First-principles data

1. rhombohedral LaCuO3, +2.4% [0001] uniaxial strain: DFT-r2SCAN lattice parameter a 5.446 Å, unit cell dimension c 13.49 Å, density 7.201 g cm⁻³, ⟨dNN⟩ 2.054 Å, shortest Cu–X distance (X in the first shell) 1.948 Å, longest center-to-vertex distance in the Cu coordination polyhedron 1.948 Å; vs experiment: unstrained LaCuO3 (trigonal, R-3c): a = 5.499, c = 13.217 Å
2. CuAu-ordered CuAlSe2 in P-4m2: HSE06+D3 lattice parameter a 3.886 Å, unit cell dimension c 5.712 Å, density 4.784 g cm⁻³, ⟨dNN⟩ 2.458 Å, shortest Cu–X distance (X in the first shell) 2.458 Å, longest center-to-vertex distance in the Cu coordination polyhedron 2.748 Å; vs experiment: CuAlSe2 (chalcopyrite, I-42d): density 4.69 g/cm³ (298 K)
3. α-elemental boron, under 10 GPa: DFT-r2SCAN lattice parameter a 4.827 Å, unit cell dimension c 12.36 Å, density 2.592 g cm⁻³, ⟨dNN⟩ 1.702 Å, shortest B–X distance (X in the first shell) 1.644 Å, longest center-to-vertex distance in the B coordination polyhedron 1.966 Å; vs experiment: B (R-105 (rhombohedral), R-3m) at ambient pressure: density 2.35 g/cm³ (single crystal); B (α-rhombohedral, R-3m) at ambient pressure: a = 4.908, c = 12.567 Å
4. SnSiO4 in I-4, #82: DFT-r2SCAN lattice parameter a 5.251 Å, unit cell dimension c 7.780 Å, density 3.263 g cm⁻³, ⟨dNN⟩ 1.677 Å, shortest Si–X distance (X in the first shell) 1.625 Å, longest center-to-vertex distance in the Si coordination polyhedron 1.625 Å
5. YSc6InN8 in Cmmm: DFT-HSE06 lattice parameter a 6.444 Å, length of lattice vector b 9.148 Å, unit cell dimension c 6.447 Å, density 5.116 g cm⁻³, ⟨dNN⟩ 2.245 Å
6. Al3NPAs in P3m1, #156, +2% [1-100] uniaxial strain: DFT-r2SCAN lattice parameter a 3.709 Å, unit cell dimension c 18.14 Å, density 3.135 g cm⁻³, ⟨dNN⟩ 2.143 Å, shortest N–X distance (X in the first shell) 1.885 Å, longest center-to-vertex distance in the N coordination polyhedron 1.886 Å
7. InBiO2 in P63/mmc, #194, ε_biax = -1.2% in the (11-20) plane: DFT-r2SCAN lattice parameter a 3.334 Å, unit cell dimension c 13.65 Å, density 8.880 g cm⁻³, ⟨dNN⟩ 2.231 Å, shortest In–X distance (X in the first shell) 2.189 Å, longest center-to-vertex distance in the In coordination polyhedron 2.216 Å
8. CaZn3SeTe3 in R3m, +0.8% biaxial strain in the (0001) plane: DFT-r2SCAN lattice parameter a 4.418 Å, unit cell dimension c 43.47 Å, density 4.733 g cm⁻³, ⟨dNN⟩ 2.625 Å, shortest Zn–X distance (X in the first shell) 2.466 Å, longest center-to-vertex distance in the Zn coordination polyhedron 2.695 Å
9. TaNbWMn in Imm2, #44: DFT-r2SCAN lattice parameter a 4.450 Å, length of lattice vector b 4.455 Å, unit cell dimension c 6.295 Å, density 13.64 g cm⁻³, ⟨dNN⟩ 2.725 Å, average distance d_avg from W to the 8 nearest atoms 2.726 Å
10. Cd3SSeTe in Imm2, #44: DFT-r2SCAN lattice parameter a 4.394 Å, length of lattice vector b 4.395 Å, unit cell dimension c 18.40 Å, density 5.382 g cm⁻³, ⟨dNN⟩ 2.645 Å
11. CaMg2H6 in P4/mmm, #123, ε_biax = +0.8% in the (110) plane: DFT-r2SCAN lattice parameter a 3.690 Å, unit cell dimension c 7.849 Å, density 1.472 g cm⁻³, ⟨dNN⟩ 1.963 Å, shortest H–X distance (X in the first shell) 1.817 Å, longest center-to-vertex distance in the H coordination polyhedron 2.107 Å
12. Hf2Ti3Rh in R-3m: DFT-r2SCAN lattice parameter a 5.545 Å, unit cell dimension c 12.14 Å, density 9.302 g cm⁻³, ⟨dNN⟩ 2.720 Å